DFT results

crystal & symmetry & functional & density of states at the Fermi energy [per eV per atom] \\
\hline
Ga$_{4}$RhZr & Cmcm, #63 & r2SCAN & 0.34 \\
Rh$_{3}$Te$_{2}$ & Cmcm, #63 & r2SCAN & 0.63 \\
Ga$_{2}$ScGe & P4/mmm, #123 & r2SCAN & 0.36 \\
Cu$_{2}$LaSrSb$_{2}$ & P-3m1, #164 & r²SCAN+rVV10 & 0.37 \\
Bi$_{2}$MnTi$_{4}$ & I4/mcm, #140 & r2SCAN & 0.38 \\
Ir$_{4}$YCa & F-43m, #216 & r2SCAN & 0.89 \\
Mn$_{8}$Ta$_{3}$Hf & P3m1, #156 & r2SCAN & 0.66 \\
NiPt2 & P-3m1 & r2SCAN & 0.48 \\
Ni8Si & I4/mmm & r2SCAN & 0.82 \\
Au$_{3}$Ca & P6$_{3}$/mmc, #194 & r2SCAN & 0.34 \\
RhMo$_{4}$Nb$_{5}$ & P4/mmm, #123 & r2SCAN & 0.58 \\
Bi$_{2}$SnK$_{2}$ & C2/m, #12 & r²SCAN+rVV10 & 0.048 \\
InPtYb & P-62m, #189 & r2SCAN & 0.88 \\
ZnZr$_{3}$N & Pm-3m, #221 & r2SCAN & 0.45 \\
Cu$_{3}$MgSr$_{2}$Sb$_{4}$ & P-4m2, #115 & r2SCAN & 0.092 \\
Ga$_{4}$Au$_{3}$PtLa$_{2}$ & P-4m2, #115 & r2SCAN & 0.49 \\
Ca6PtAg & Amm2 & r2SCAN & 0.71 \\
AuBaP & Cmcm, #63 & r²SCAN+rVV10 & 0.009 \\
PtRh$_{2}$V & P4/mmm, #123 & r2SCAN & 0.82 \\
NiZr$_{6}$P$_{2}$ & P-62m, #189 & r2SCAN & 0.73 \\
RuCoTiSi & F-43m, #216 & r2SCAN & 0.32 \\
FeAl3 & Cmcm & r2SCAN & 0.34 \\
Zn$_{6}$LaBa$_{2}$ & P6/mmm, #191 & r2SCAN & 1.06 \\
Ru$_{2}$Zr & P6$_{3}$/mmc, #194 & r2SCAN & 0.96 \\
CaRhPdP2 & I-4m2 & r2SCAN & 0.47 \\
Pt$_{2}$PdW & P4/mmm, #123 & r2SCAN & 0.79 \\
ReHg$_{2}$F$_{6}$ & P-31m, #162 & r²SCAN+rVV10 & 0.37 \\
Pt$_{3}$K$_{2}$CsP$_{2}$ & R-3m, #166 & r²SCAN+rVV10 & 0.60 \\
Pd$_{4}$VHf$_{2}$As$_{4}$ & Pm, #6 & r2SCAN & 0.28 \\
GaIr$_{4}$La$_{2}$Sb$_{3}$ & P-4m2, #115 & r2SCAN & 0.54 \\
Ag$_{4}$Mg$_{2}$Sr & I4/mmm, #139 & r2SCAN & 0.38 \\
Y2RuPtC & P4/mmm & r2SCAN & 0.43 \\